DFT results

According to MACE-MPA-0 (machine-learned potential), Mo2FeCoIr4 (space group Pmmm, #47) (periodic 1/1 multilayer) has a ΔE_f of -0.17 eV/atom.